Simulation summary

We ran r2SCAN+rVV10 on GeI2 [R-3m] and found that its effective mass of holes in the a–b plane is 1.2 m₀ and its effective mass of holes in the c direction is 1.2 m₀.
When KTl3(SeO3)2 [C2/m] is calculated with r2SCAN meta-GGA, the hole effective mass at 2° from the normal to the ab plane is 0.76 m₀, the hole effective mass at 2 degrees from the crystallographic a direction is 1.8 m₀ and the effective mass of holes in the b direction is 6.0 m₀.